Cu₂ZnNiO₄ (P4₁22, tetragonal) was studied in r2SCAN+U, where its compression modulus equals 172 GPa. Bi₃Co₃O₁₁ (Pn3̄, cubic) was studied in r²SCAN, where its compression modulus equals 178 GPa. Within r²SCAN, SrRhAl₄Ge₂ (P4/mmm, tetragonal) is found to have a compression modulus of 88 GPa. V₅PS₃ (Cm, monoclinic) was studied in r²SCAN, where its compression modulus equals 96 GPa.